Ta2ZrSi6 (001) surface [C222], 6.7 Å thick layer by MACE-MPA-0 (machine-learned potential) => surface energy 2.0 J/m2
NiCo2Si6 (11-20) surface [P-3m1], 3.8 Å thick layer by LDA => work function 5.0 eV
MoSi3C4 [P3m1], neutral Cu interstitial, 32-atom supercell, referenced to the pure elements by MACE-MPA-0 (machine-learned potential) => formation energy 2.7 eV
TiHfCl8 [P2] by HSE06 => theoretical band gap 3.6 eV
MgPb4SnS6 [P2/m], (110) surface, 3.6 Å film by PBE => mean distance to the nearest neighbour 2.609 Å, distance between the film's outermost nuclei 3.045 Å, shortest distance between two atoms 2.537 Å
indium monosulfide [P63/mmc], ultrathin sheet, layer number N = 1 by HSE06@PBE => ionization potential 6.9 eV
MoSi2-type AlAu2 (001) surface, 13.1 Å thick layer by PBE => work function 4.8 eV
MoWGeSi3 [Amm2] by vdW-DF-cx => density of states within about 0.2 eV of the Fermi level 0.096 states/eV per atom
Nb2TaN3 (10-10) surface [R32], 4.4 Å thick layer by PBEsol => work function 4.0 eV
δ-MoN [P63mc], neutral N interstitial, 32-atom cell, Mo-rich by PBEsol => formation energy 8.3 eV
face-centered cubic titanium (001) surface, 10.1 Å thick layer by r2SCAN => surface energy 1.8 J/m2 [measured: Ti (phase not stated): mean surface energy = 1.7 J/m² (high temperature, printed temperature unit doubtful)]
GaIn3SbAs3 [Pmm2], in-plane biaxial strain of +1%, (001)-oriented, i.e. {001} in the tetragonal setting by PBEsol => lattice constant a 4.340 Å, lattice constant b 4.367 Å, lattice constant c 12.03 Å